Calculated properties

rev-vdW-DF2 predicts that the reaction Ir(acac)(CO)2* + O* → Ir(acac)(CO)* + CO2* on Ir(111) precovered with 5.0 O per nm² (1.61 nm² cell, acac: acetylacetonate) (remark: this method missed its lab check on clean surfaces' barriers; the barrier may be too high, as the path starts above the reactants' lowest state; the barrier may be too low, as DFT didn't follow the whole path; DFT didn't follow the whole path) has a barrier height from the separately adsorbed reactants of 1.72 eV.
optB88-vdW//rev-vdW-DF2 gives the reaction (MeCp)* + O* → cyclo[C(CH2)CHCHCHCH]* + OH* on Ru(0001) (remark: the same calculation in rev-vdW-DF2 missed its lab check) a barrier height from the separately adsorbed reactants of 1.32 eV.
optB88-vdW//rev-vdW-DF2 gives the elementary step MoHO₂F* + H* → MoO₂F* + H₂* on Mo(110) (remark: the same calculation in rev-vdW-DF2 missed its lab check; only an estimate, as no saddle converged) a barrier height from the separately adsorbed reactants of 1.58 eV.
RPBE//rev-vdW-DF2 predicts that the reaction Rh(acac)* + O* → Rh* + CH3C(O)2CHC(CH3)O* on Rh(111) (acac: acetylacetonate) (remark: the saddle is only one stage's, and another may be higher; DFT didn't follow the whole path) has a barrier height from the separately adsorbed reactants of 1.54 eV.